Simulation summary

- Cs6Br5 (C2/m, #12): hybrid DFT (HSE06) calculated bandgap energy 0.6 eV